DFT results

* HfZrO4 (Pc), Sc on Hf's site next to Y on Hf's site, polar orthorhombic phase, Hf and Zr in alternate (001) planes, charge 0, atom: Y with 7 O at 2.16 to 2.35 Å, part of the defect: DFT (r2SCAN) Y Bader charge q (ground state) 2.24 e
* cubic Y2O3 (Ia-3), Vac_Y-N_O pair, charge +2, on the Y site with 6 O at 2.25 to 2.33 Å, atom: Y with 5 O at 2.17 to 2.28 Å, 2.4 Å from the defect: DFT (r2SCAN) Y Bader charge q (ground state) 2.15 e, defect-induced change in the Bader charge on yttrium -0.05 e
* Y atom inserted into amorphous W4N, starting positions at the largest voids, after relaxation, mean over sites: DFT (r2SCAN) (remark: a learned potential made the glass) Y Bader charge at the local minimum 1.60 e, atoms-in-molecules (AIM) volume of Y at its stable site 13.2 Å^3, μ(Y) at the equilibrium site 0 μB, equilibrium distance between Y and the closest atom 2.31 Å
* Y at an Ti site in a-Ru50Ti50, average over sites: DFT (r2SCAN) (remark: a learned potential made the glass) electrons lost by Y according to Bader charge analysis 1.38 e, volume assigned to yttrium by Bader partitioning of the charge density 13.6 Å^3, Y magnetic moment 0 μB, nearest-neighbor distance of Y 2.68 Å
* Ta (Im-3m), vacancy-assisted yttrium migration, on the Ta sublattice, in a pair with one Ta vacancy: DFT (r2SCAN) yttrium Bader net charge in the minimum-energy state 1.14 e, m_Y, lowest-energy state 0 μB, relaxation volume Ω_rel of the lowest-energy state -0.2 Å^3, shortest Y-Ta distance in the lowest-energy state 2.87 Å
* Mo2N (I41/amd), Y_Mo: DFT (r2SCAN) QTAIM atomic charge q(Y) 1.58 e, local magnetic moment on Y 0 μB, relaxation volume ΔV_rel 8.7 Å^3, minimum Y-N distance 2.23 Å